First-principles data

r²SCAN with HSE06 band edges gives an aluminum-for-titanium substitution in SnTiBa2O6 in No. 225 a (0/-) acceptor level above the valence band of 0.85 eV and a (0/-) acceptor level below the conduction band of 3.63 eV. r²SCAN+rVV10 with HSE06 band edges predicts that a tellurium interstitial in chalcopyrite AlAgTe2 (remark: further charges may be stable) has a (2+/+) double donor level above the valence band of 0.06 eV, a (2+/+) double donor level below the conduction band of 2.06 eV, a (+/0) donor level above the valence band of 0.34 eV, a (+/0) donor level below the conduction band of 1.78 eV, a (0/2-) transition level above the valence band of 1.79 eV and a (0/2-) transition level below the conduction band of 0.32 eV. r²SCAN with HSE06 band edges predicts that a molybdenum interstitial in scheelite-type MoSrO4 in No. 88 (remark: further charges may be stable) has a (4+/3+) transition level above the valence band of 1.16 eV, a (4+/3+) transition level below the conduction band of 4.08 eV, a (3+/2+) triple donor level above the valence band of 2.15 eV, a (3+/2+) triple donor level below the conduction band of 3.09 eV, a (2+/+) double donor level above the valence band of 3.02 eV and a (2+/+) double donor level below the conduction band of 2.23 eV. r²SCAN with HSE06 band edges gives an iron-for-beryllium substitution in BeCN2 in No. 122 a (2-/3-) triple acceptor level above the valence band of 4.93 eV and a (2-/3-) triple acceptor level below the conduction band of 0.87 eV. PBE0 gives the nitrogen-indium pair (N_O–In_Ga) in β-Ga2O3 in No. 12 (remark: In_Ga–N_O(+5) can rearrange into a lower defect; the host may rearrange around In_Ga–N_O(+5); In_Ga–N_O(+5) may not be converged; In_Ga–N_O(+4) can rearrange into a lower defect; In_Ga–N_O(+4) has rearranged away from the named sites; In_Ga–N_O(+4) may not be converged; the host may rearrange around In_Ga–N_O(+4)) a (5+/4+) transition level above the valence band of 0.76 eV. HSE gives the lanthanum-gallium pair (La_Hf–Ga_Hf) in ZrHfO4 in No. 7 (modeled as an ordered alloy) (remark: the host may rearrange around Ga_Hf–La_Hf(+1); a lower state of Ga_Hf–La_Hf(+1) may be missing; the host may rearrange around Ga_Hf–La_Hf(0)) a (+/0) donor level above the valence band of 0.52 eV and a (+/0) donor level below the conduction band of 5.06 eV. HSE gives a silicon-for-gallium substitution in Ga7BN8 in No. 8 (position 2a, x/a = 0.52, y/b = 0, z/c = 0.0) a (+/0) donor level above the valence band of 3.40 eV and a (+/0) donor level below the conduction band of 0.03 eV. r²SCAN+rVV10 with HSE06 band edges predicts that a selenium-for-arsenic substitution in BaLiAs in No. 187 has a (+/0) donor level above the valence band of 1.22 eV and a (+/0) donor level below the conduction band of 0.01 eV. r²SCAN predicts that Ca on Zr's site next to Cl on O's site in monoclinic ZrO2 in P21/c (remark: the host may rearrange around Ca_Zr–Cl_O(+1)) has a (+/-) transition level above the valence band of 0.47 eV. r²SCAN+rVV10 with HSE06 band edges gives a gallium-for-germanium substitution in low-temperature GeS2 in No. 43 (position 8a, x/a = 0, y/b = 0, z/c = 0) (remark: further charges may be stable) a (0/-) acceptor level above the valence band of 1.09 eV and a (0/-) acceptor level below the conduction band of 2.44 eV. HSE gives an oxygen interstitial in Y2SrO4 in No. 227 a (+/0) donor level above the valence band of 0.45 eV, a (+/0) donor level below the conduction band of 4.83 eV, a (0/2-) transition level above the valence band of 2.77 eV and a (0/2-) transition level below the conduction band of 2.50 eV. HSE predicts that the hydrogen-vacancy pair (H_i–V_Ge) in rutile GeO2 (remark: the host may rearrange around v_Ge–H_i(0); v_Ge–H_i can rearrange into a lower defect) has a (0/2-) transition level above the valence band of 1.42 eV and a (0/2-) transition level below the conduction band of 2.32 eV. HSE predicts that an iodine interstitial in rhombohedral SbI3 in No. 148 has a (+/-) transition level above the valence band of 1.10 eV and a (+/-) transition level below the conduction band of 1.51 eV. HSE gives hydrogen in an interstitial position in W2Zn2SrBa3O12 in No. 160 (remark: further charges may be stable) a (+/0) donor level above the valence band of 3.90 eV, a (+/0) donor level below the conduction band of 0.58 eV, a (0/-) acceptor level above the valence band of 4.45 eV and a (0/-) acceptor level below the conduction band of 0.04 eV. HSE predicts that a thulium-for-strontium substitution in CuSrSeF in No. 129 (remark: further charges may be stable; 4f levels left out) has a (+/0) donor level above the valence band of 2.46 eV and a (+/0) donor level below the conduction band of 0.03 eV. r²SCAN with HSE06 band edges predicts that a lithium-for-magnesium substitution in MgCu2SiS4 in No. 121 has a (0/-) acceptor level above the valence band of 0.22 eV and a (0/-) acceptor level below the conduction band of 2.75 eV. PBE0 predicts that the tungsten-lutetium pair (W_Hf–Lu_Hf) in monoclinic HfO2 in No. 14 has a (+/0) donor level above the valence band of 3.41 eV, a (0/-) acceptor level above the valence band of 4.10 eV and a (-/2-) double acceptor level above the valence band of 5.65 eV. DD-RSH-CAM gives silver in an interstitial position in anatase TiO2 in No. 141 (remark: further charges may be stable) a (3+/2+) triple donor level above the valence band of 1.92 eV, a (3+/2+) triple donor level below the conduction band of 2.72 eV, a (2+/+) double donor level above the valence band of 2.44 eV and a (2+/+) double donor level below the conduction band of 2.20 eV. r²SCAN with HSE06 band edges predicts that a tantalum antisite on the lanthanum site in Ta3LaO9 in No. 12 (remark: further charges may be stable) has a (2+/+) double donor level above the valence band of 2.91 eV and a (2+/+) double donor level below the conduction band of 0.88 eV. r²SCAN+rVV10 with HSE06 band edges gives a nitrogen antisite on the selenium site in La4N2Se3 in No. 15 (4e site (0, 0.4, 0.25)) a (3+/+) transition level above the valence band of 0.71 eV, a (3+/+) transition level below the conduction band of 1.68 eV, a (+/-) transition level above the valence band of 0.88 eV and a (+/-) transition level below the conduction band of 1.50 eV. r²SCAN with HSE06 band edges predicts that a sulfur-for-fluorine substitution in LaSeF in No. 194 has a (3+/2+) triple donor level above the valence band of 0.17 eV, a (3+/2+) triple donor level below the conduction band of 2.46 eV, a (2+/+) double donor level above the valence band of 0.34 eV, a (2+/+) double donor level below the conduction band of 2.28 eV, a (+/-) transition level above the valence band of 1.31 eV and a (+/-) transition level below the conduction band of 1.31 eV. r²SCAN with HSE06 band edges gives In on Si's site in β-Si3N4 in P63/m (remark: further charges may be stable) a (0/-) acceptor level above the valence band of 1.05 eV and a (0/-) acceptor level below the conduction band of 4.72 eV. HSE gives F on O's site in ZrGe2O6 in C2/c (site 8f at 0.13 0.49 0.95) (remark: further charges may be stable) a (+/-) transition level above the valence band of 4.16 eV and a (+/-) transition level below the conduction band of 1.89 eV. r²SCAN with HSE06 band edges predicts that Mg on In's site in InN in F-43m has a (0/-) acceptor level above the valence band of 0.15 eV and a (0/-) acceptor level below the conduction band of 0.32 eV. In experiments on InN (P63mc), the defect level above the valence band is 0.1 eV (for Mg, acceptor, Mg on In site, approximate value).